BaRuAs$_{2}$ [No. 166] by r2SCAN → enthalpy of formation -0.65 eV per atom
D019 YMg3 [P63/mmc] by revTPSS → enthalpy of formation -0.09 eV per atom